DFT results

Nb on Ru's site in amorphous Ru46W28N26, mean over sites by RPBE on r2SCAN geometries (remark: not checked against measurements; a learned potential made the glass; only 2 sites gave a value; sites were chosen for an easy hop of the host's atom) -> vacancy-mediated migration barrier into an adjacent Ru vacancy 0.59 eV